[DFT-PBEsol] Mg6AuPb2 (space group P-62m): ωln = 9.0 meV, London magnetic penetration depth of the defect-free crystal = 49 nm, clean-limit coherence length = 6014 nm, λ⟨ω²⟩ = 94 meV²
[DFT-PBEsol] hexagonal RaAg2 (space group P6/mmm): ωln = 6.7 meV, λ⟨ω²⟩ = 14 meV²
[DFT-PBEsol] Ta2Nb (space group Cmme): ωln = 12.9 meV, London magnetic penetration depth of the defect-free crystal = 34 nm, clean-limit coherence length = 36 nm, spread of SC gap Δ(k) over the FS = 23 %, λ⟨ω²⟩ = 243 meV²
[DFT-PBEsol] Ba2PtGa (space group Amm2): ωln = 6.3 meV, London magnetic penetration depth of the defect-free crystal = 83 nm, clean-limit coherence length = 81 nm, spread of SC gap Δ(k) over the FS = 33 %, λ⟨ω²⟩ = 62 meV²
[DFT-PBEsol] orthorhombic TiMoB (space group Cmcm): ωln = 30.5 meV, λ⟨ω²⟩ = 429 meV²
[DFT (r2SCAN)] cubic Li2AgCd (space group Fm-3m): ωln = 8.1 meV, clean-limit London penetration depth (r2SCAN) = 30 nm, intrinsic coherence length ξ0 from r²SCAN = 1150 nm, electron–phonon coupling constant times mean square phonon energy in r2SCAN = 178 meV²
[DFT-PBEsol] hexagonal ScPd2Be3 (space group P6/mmm): ωln = 21.7 meV, London magnetic penetration depth of the defect-free crystal = 45 nm, clean-limit coherence length = 41 nm, spread of SC gap Δ(k) over the FS = 105 %, λ⟨ω²⟩ = 631 meV²
[DFT-PBEsol] tetragonal Be4Al3B4 (space group I4/mmm): ωln = 50.6 meV, London magnetic penetration depth of the defect-free crystal = 44 nm, clean-limit coherence length = 598 nm, spread of SC gap Δ(k) over the FS = 38 %, λ⟨ω²⟩ = 1406 meV²
[DFT-PBEsol] NaCuAs (space group P4/nmm): ωln = 12.5 meV, λ⟨ω²⟩ = 76 meV²
[DFT-PBEsol] trigonal Sc3Zr2S4 (space group P-3m1): ωln = 18.8 meV, London magnetic penetration depth of the defect-free crystal = 58 nm, clean-limit coherence length = 143 nm, spread of SC gap Δ(k) over the FS = 69 %, λ⟨ω²⟩ = 298 meV²
[DFT-PBEsol] ZrTi2O (space group Cmmm): ωln = 25.4 meV, London magnetic penetration depth of the defect-free crystal = 62 nm, clean-limit coherence length = 3111 nm, λ⟨ω²⟩ = 301 meV²
[DFT-PBEsol] LiCo2Se4 (space group P-3m1): ωln = 17.1 meV, λ⟨ω²⟩ = 128 meV²
[DFT-PBEsol] Ra3Pt2 (space group R-3m): ωln = 5.1 meV, λ⟨ω²⟩ = 7 meV²
[DFT-PBEsol] TaNb (space group Pm-3m): ωln = 13.4 meV, London magnetic penetration depth of the defect-free crystal = 31 nm, clean-limit coherence length = 36 nm, spread of SC gap Δ(k) over the FS = 22 %, λ⟨ω²⟩ = 273 meV²
[DFT-PBEsol] hexagonal ScSe (space group P63/mmc): ωln = 18.1 meV, λ⟨ω²⟩ = 151 meV²
[DFT-PBEsol] LiC (space group Cmcm): ωln = 54.1 meV, London magnetic penetration depth of the defect-free crystal = 38 nm, clean-limit coherence length = 89 nm, spread of SC gap Δ(k) over the FS = 81 %, λ⟨ω²⟩ = 2340 meV²
[DFT-PBEsol] tetragonal SrPtSi3 (space group I4mm): ωln = 21.7 meV, London magnetic penetration depth of the defect-free crystal = 50 nm, clean-limit coherence length = 883 nm, λ⟨ω²⟩ = 337 meV²
[DFT-PBEsol] cubic PdCdSb (space group F-43m): ωln = 9.7 meV, λ⟨ω²⟩ = 53 meV²
[DFT-PBEsol] CaY2SbPo2 (space group P-3m1): ωln = 12.2 meV, λ⟨ω²⟩ = 40 meV²
[DFT-PBEsol] RaAgAu (space group Pmmm): ωln = 6.4 meV, λ⟨ω²⟩ = 14 meV²
[DFT-PBEsol] Ra3BaPt2 (space group R3m): ωln = 5.5 meV, λ⟨ω²⟩ = 7 meV²
[DFT-PBEsol] hexagonal SrPt3In2 (space group P6mm): ωln = 9.2 meV, λ⟨ω²⟩ = 31 meV²
[DFT-PBEsol] cubic LiHfRh2 (space group Fm-3m): ωln = 15.2 meV, λ⟨ω²⟩ = 67 meV²
[DFT-PBEsol] Tc2BeSi2 (space group I4/mmm): ωln = 16.0 meV, London magnetic penetration depth of the defect-free crystal = 63 nm, clean-limit coherence length = 7 nm, spread of SC gap Δ(k) over the FS = 65 %, λ⟨ω²⟩ = 674 meV²